Simulation summary

C₅H₁₁NO₂ in P2₁/c, at 4 GPa; DD-PBE0; calculated smallest direct gap 9.532 eV
Mo2Ir3Co3 in Pm, +1.5% uniaxial strain along [100]; DFT (r2SCAN); lattice constant a 5.420 Å; lattice constant b 4.256 Å; lattice constant c 5.347 Å; density 14.75 g/cm³; mean distance to the nearest neighbour 2.591 Å; shortest distance from Ir to its first shell of neighbours 2.578 Å